Calculated properties

r²SCAN+rVV10+SOC gives a neutral Va_Sn center (site 1 of 3) in triclinic Sn₃Zr₂S₃Se₇ (P1) (30-atom cell, μi = μi(pure element)) (remark: doubtful: it includes the strain energy of another functional's geometry) a formation energy of 4.48 eV.

r2SCAN predicts that a neutral Mg_La center (13-fold site) in tetragonal La₅Mg₄Sr (P4/mmm) (40-atom supercell) has a mean outward shift of the defect site's first shell of neighbours of -0.104 Å and a largest shift of a host atom of 0.272 Å.